GGA-PBEsol gives Nd2CoO4 (Fmmm) (remark: not the ground state; doubtful: the average over energy may be far from the value at the Fermi level itself, and can even change the other way) a density of states within about 0.4 eV of the Fermi level of 1.763 states/eV per atom. GGA-PBE predicts that FeNiB2 (Pmn21) has a volume of 7.9 Å³/atom. LDA predicts that paraelectric lithium niobate (biaxially strained by -3% in the (0001) plane) has an energy relative to the unstrained cell of 19.63 meV/atom and a mean in-plane stress, positive in tension of -10.24 GPa. GGA-PBEsol gives Ti2NiCN2 (P3m1) a volume of 9.8 Å³/atom. GGA-PBE gives C49 titanium disilicide (+1.5% [010] uniaxial strain) a density of states within about 0.2 eV of the Fermi level of 0.262 states/eV per atom. MACE-MPA-0+D3(BJ) (machine-learned potential) gives PbAl2ZrO6 (Imm2) an energy of formation of -2.82 eV/atom. SCAN predicts that ZrNbC2 (R-3m) (+1.5% [0001] uniaxial strain) (remark: doubtful: it includes the strain energy of another functional's geometry) has an energy relative to the unstrained cell of 3.916 meV/atom. PET-OMAD-S (machine-learned potential) gives rutile-type iridium oxide (-2% [001] uniaxial strain) a lowest optical phonon at the zone centre (negative if imaginary) of 162.7 cm⁻¹.